[HSE12s] monoclinic HfSn2S4Se2 in C2/m, atomically thin sheet, N = 2 layers: ionization energy = 6.73 eV
[hybrid DFT (HSE06)] tetragonal RaAgSF in P4/nmm, (100) facet, 4.3 Å slab: ionization energy = 4.52 eV
[TASK] wurtzite MgS, (11-20) facet, 18.1 Å slab: ionization energy = 6.90 eV
[DFT (r2SCAN)] monoclinic BaV2O6 in C2/m, (010) facet, 7.5 Å slab: ionization energy = 6.96 eV
[r2SCAN+rVV10] Sr2MgSb2 in Cmc21, (110) surface, 9.2 Å film: ionization energy = 3.23 eV
[DFT (PBEsol)] tetragonal AcOBr in P4/nmm, (101) facet, 11.1 Å slab: ionization energy = 4.20 eV
[hybrid DFT (HSE06)] AgSbTe2 in C2/m, (010) surface, 8.6 Å film: ionization energy = 4.49 eV
[HISS] trigonal CsScCdBr6 in P312, (11-20) facet, 3.5 Å slab: ionization energy = 7.64 eV